First-principles data

With rev-vdW-DF2, we obtain for Al(CH₃)₃ on Rh(211) precovered with C5HF6O2 (hfac) at 1.7 per nm² (1.78 nm² cell, hfac: hexafluoroacetylacetonate) (remark: the layer rearranges into a higher form than its reference, and a lower one may exist; an adsorbed state may be short-lived; it may split as it lands; the layer has a lower arrangement that the search missed; the search may have missed a lower arrangement of the layer) a net Bader charge on the adsorbate of 1.16 e, a work function change on adsorption of -0.19 eV and a highest harmonic wavenumber of the adsorbate of 3070 cm-1. With rev-vdW-DF2, we obtain for CH₃CH(CH₃)NCHCNCH(CH₃)CH₃(ads) on (Co,Si)-terminated CoSi(100) (Si precoverage = 12.8 atoms/nm²) (lateral cell area: 1.56 nm²) a net Bader charge on the adsorbate of -1.87 e, a work function change on adsorption of -0.83 eV and a highest harmonic wavenumber of the adsorbate of 3047 cm-1. Calculations on SiH₃SiHSiH₃ on CoSi₂(111), Si-terminated, precovered with iPr-dad (0.7 nm⁻²) (1.49 nm² cell, iPr-dad: 1,4-diisopropyl-1,4-diazabutadiene) with rev-vdW-DF2 (remark: a pose with a barely broken bond is lower; an adsorbed state may be short-lived) yield a net Bader charge on the adsorbate of -0.09 e, a work function change on adsorption of 0.26 eV and a highest harmonic wavenumber of the adsorbate of 2131 cm-1. With rev-vdW-DF2, we obtain for CH₃ on Ir(111) in the presence of preadsorbed acac (3.1 ligands/nm²) (1.61 nm² cell, acac: acetylacetonate) (remark: the layer rearranges into a higher form than its reference, and a lower one may exist; the layer has a lower arrangement that the search missed; the search may have missed a lower arrangement of the layer) a net Bader charge on the adsorbate of -0.17 e, a work function change on adsorption of -0.02 eV and a highest harmonic wavenumber of the adsorbate of 3031 cm-1. With rev-vdW-DF2, we obtain for Ru(Me-amd)(CO)2 adsorbed on Ru(10-15) precovered with 17.7 Si per nm² (1.69 nm² cell, Me-amd: N,N'-dimethylacetamidinate) (remark: the surface itself rearranges; the layer rearranges into a lower form than its reference; the layer is metastable) a net Bader charge on the adsorbate of -0.81 e, a work function change on adsorption of -0.68 eV and a highest harmonic wavenumber of the adsorbate of 3065 cm-1.